Simulation summary

Ba2H2O2ClBr (space group #156) by PBEsol → ΔEf -2.14 eV/atom
Na4Be4As3P (space group I4mm) by PBEsol → ΔEf -0.40 eV/atom
Ba2CaSrTaNbO9 (space group P3m1) by WC (remark: doubtful: it includes the strain energy of another functional's geometry) → ΔEf -2.96 eV/atom
ZnSiBi2 (space group #122) by PET-OMAD-S (machine-learned potential) → ΔEf 0.24 eV/atom
intermetallic BaMn2Sn2 (space group #139) by LDA (remark: doubtful: it includes the strain energy of another functional's geometry) → ΔEf 0.00 eV/atom
Pb2NH (space group #164) by PBEsol → ΔEf 0.52 eV/atom
SrAu2GaSn (space group I-4m2) by PET-MAD-S 1.6 (machine-learned potential) → ΔEf -0.57 eV/atom
SnCdAg2STe3 (space group #8) by PBEsol → ΔEf -0.19 eV/atom
intermetallic BaLa2Ga3 (space group #123) by r2SCAN+SOC → ΔEf -0.53 eV/atom
Cd3HgS2Se2 (space group #25) by BLYP (remark: doubtful: it includes the strain energy of another functional's geometry) → ΔEf -0.49 eV/atom
rubidium potassium thallium iodide (RbK2TlI4) (space group #10) by HSE06 → ΔEf -1.47 eV/atom
BaScTe3 (space group C2/m) by optB88-vdW (remark: doubtful: it relaxed to a cell whose proportions differ from the given one's by over 8%) → ΔEf -1.35 eV/atom